Computed values

[r2SCAN+U] NbVO4 (niobium vanadium oxide) (#20): nearest-neighbour Nb–O distance = 1.93 Å, nearest-neighbour V–O distance = 1.97 Å
[r2SCAN+U] NaBa2Ni3O6 (sodium barium nickel oxide) (#12): mh at 3° to the (100) plane normal = 6.8 m_e, hole effective mass at 3° from the c axis = 11 m_e
[DFT-r2SCAN] intermetallic CoNi5 (#123): Co 3d electron count per atom (filled states) = 7.7, occupied Co 3d band centre relative to EF = -2.99 eV, Ni 3d electron count per atom (filled states) = 8.8, occupied Ni 3d band centre relative to EF = -2.42 eV
[r2SCAN+rVV10] C12H10O16Tb2 (P-1): average electron effective mass = 6.90 m_e
[DFT-HSE06] ZnMn3O10 (P-1): calculated band gap Eg = 3.67 eV
[DFT-r2SCAN] Li4InOsO6 (lithium indium osmium oxide) (#5): ⟨V_Bader⟩(Li) = 3.1 Å^3, ⟨V_Bader⟩(In) = 11.2 Å^3, ⟨V_Bader⟩(Os) = 10.6 Å^3, ⟨V_Bader⟩(O) = 13.9 Å^3
[DFT-r2SCAN] TlBa2O3Br (#129): ΔE(VB1–VB2) = 0.00 eV
[r2SCAN+rVV10] CsAgTeS3 (#14): electric field gradient (EFG) Vzz at tellurium nuclei = -35.4 ×10²¹ V/m², (Vxx − Vyy)/Vzz at the Te site = 0.05
[r2SCAN shifted to the HSE06 gap] PbMgO3 (lead magnesium oxide) (#161): calculated offset of the absorption onset above the band gap = 0.14 eV, direct absorption onset at α = 10 μm⁻¹ = 2.86 eV, direct contribution to the absorption coefficient at 589 nm = 0.26 per μm, theoretical maximum power conversion efficiency of a 0.5 μm thick solar cell from direct absorption = 17.1 %
[DFT-r2SCAN] RbNa6SbO6 (R-3m): electron effective mass for density of states calculations = 0.35 m_e, effective conduction band density of states (300 K) = 5.3e+18 cm⁻³, energy separation to the next conduction band = 3.56 eV, effective hole mass = 8.9 m_e, density-of-states mass md* for holes = 7.2 m_e, effective density of states for holes at T = 300 K = 4.9e+20 cm⁻³
[DFT-r2SCAN] intermetallic La2Mg4NiIr (#38): Ir 5d electron count per atom (filled states) = 8.5, occupied Ir 5d band centre relative to EF = -2.36 eV
[DFT-r2SCAN] intermetallic Sc6RhGa5 (#65) (remark: metallic, and in good metals electrons carry most of the heat): Pugh's ductility index (B/G) = 2.39, longitudinal wave velocity = 5.13 km/s, transverse elastic wave velocity vt = 2.66 km/s, mean acoustic wave velocity = 2.97 km/s, ΘD = 336 K, minimum lattice thermal conductivity = 0.84 W/(m·K)
[DFT-r2SCAN] Ba3Cu2HgO6 (P4/mmm): average spin moment per Cu atom including induced moments = 0.58 μB
[DFT-r2SCAN] intermetallic MoCoNi4 (#12): heat of formation = 0.02 eV atom⁻¹
[r2SCAN+U] BaCoV2O8 (barium cobalt vanadium oxide) (#147): energy above hull (E_hull) = 83 meV atom⁻¹, density = 4.35 g/cm³
[r2SCAN shifted to the HSE06 gap] CeCd(AsO4)2 (#119): direct absorption onset at α = 1 μm⁻¹ = 3.36 eV, calculated offset of the absorption onset above the band gap = 0.00 eV, direct absorption onset at α = 10 μm⁻¹ = 3.46 eV, direct contribution to the absorption coefficient at 589 nm = 0.00 per μm, theoretical maximum power conversion efficiency of a 0.5 μm thick solar cell from direct absorption = 1.9 %